Simulation summary

- gaseous TiF(NH3)⁺, triplet, cation of: amminefluorotitanium: ωB97X-D3(BJ) ZPE 1.093 eV, harmonic wavenumber of the highest-frequency mode 3554 cm-1
- gaseous CuCl(SMe2)⁺, doublet, cation of: chloro(dimethyl sulfide)copper: ωB97X-D3(BJ) ZPE 2.159 eV
- gaseous ReO2Cl2⁻, singlet, anion of: dichlorodioxorhenium: ωB97X-D3(BJ) ZPE 0.229 eV, smallest harmonic wavenumber 118 cm-1, harmonic wavenumber of the highest-frequency mode 1044 cm-1
- gaseous TaOCl⁻, doublet, anion of: chlorooxotantalum: ωB97X-D3(BJ) ZPE 0.086 eV
- gaseous SiH(NCO)⁺, doublet, cation of: hydrido(isocyanato)silicon: ωB97X-D3(BJ) ZPE 0.562 eV, smallest harmonic wavenumber 115 cm-1, harmonic wavenumber of the highest-frequency mode 2412 cm-1
- gaseous TeCl(OiPr), name: chloro(isopropoxo)tellurium: ωB97X-D3(BJ) ZPE 2.718 eV
- gaseous ZrMeF2⁺, singlet, cation of: difluoro(methyl)zirconium: ωB97X-D3(BJ) ZPE 1.041 eV, smallest harmonic wavenumber 38 cm-1, harmonic wavenumber of the highest-frequency mode 3111 cm-1
- gaseous TeO(OH)⁺, singlet, cation of: hydroxooxotellurium: ωB97X-D3(BJ) ZPE 0.443 eV
- gaseous CF2ClI⁺, doublet, cation of: chlorodifluoroiodomethane: ωB97X-D3(BJ) ZPE 0.332 eV, smallest harmonic wavenumber 115 cm-1, harmonic wavenumber of the highest-frequency mode 1318 cm-1
- gaseous SiClBrI⁻, singlet, anion of: bromochloroiodosilyl radical: ωB97X-D3(BJ) ZPE 0.088 eV
- gaseous Bi(vinyl)3, name: trivinylbismuth: ωB97X-D3(BJ) ZPE 3.437 eV
- gaseous TaOI⁺, doublet, cation of: iodooxotantalum: ωB97X-D3(BJ) ZPE 0.097 eV
- gaseous OsMe2⁺, quartet, cation of: dimethylosmium: ωB97X-D3(BJ) ZPE 1.919 eV
- gaseous SiFCl3⁺, doublet, cation of: trichlorofluorosilane: ωB97X-D3(BJ) ZPE 0.229 eV, smallest harmonic wavenumber 133 cm-1, harmonic wavenumber of the highest-frequency mode 1035 cm-1
- gaseous C2F5Cl⁺, doublet, cation of: chloropentafluoroethane: ωB97X-D3(BJ) ZPE 0.732 eV, smallest harmonic wavenumber 47 cm-1, harmonic wavenumber of the highest-frequency mode 1477 cm-1
- gaseous Co(CO)2, name: dicarbonylcobalt: ωB97X-D3(BJ) ZPE 0.414 eV, smallest harmonic wavenumber 48 cm-1, harmonic wavenumber of the highest-frequency mode 2212 cm-1
- gaseous LiF⁻, doublet, anion of: lithium fluoride: ωB97X-D3(BJ) ZPE 0.048 eV, ω_e 768 cm-1
- gaseous CF3CF2CHF2⁺, doublet, cation of: 1,1,1,2,2,3,3-heptafluoropropane: ωB97X-D3(BJ) ZPE 1.320 eV
- gaseous YOCl⁻, doublet, anion of: chlorooxoyttrium: ωB97X-D3(BJ) ZPE 0.077 eV
- gaseous MoH2Cl3⁺, triplet, rearranged, cation of: trichlorodihydridomolybdenum: ωB97X-D3(BJ) ZPE 0.530 eV, smallest harmonic wavenumber 79 cm-1, harmonic wavenumber of the highest-frequency mode 3698 cm-1
- gaseous TaCl5(NCMe)⁻, doublet, anion of: (acetonitrile)pentachlorotantalum: ωB97X-D3(BJ) ZPE 1.448 eV
- gaseous SbMe2(NHMe)⁻, doublet, anion of: dimethyl(methylamido)antimony: ωB97X-D3(BJ) (remark: the ion is at best metastable) ZPE 3.358 eV
- gaseous ZrF3Cl⁻, doublet, anion of: chlorotrifluorozirconium: ωB97X-D3(BJ) ZPE 0.164 eV, smallest harmonic wavenumber 82 cm-1, harmonic wavenumber of the highest-frequency mode 565 cm-1
- gaseous WHCl2⁻, quintet, anion of: dichlorohydridotungsten: ωB97X-D3(BJ) ZPE 0.187 eV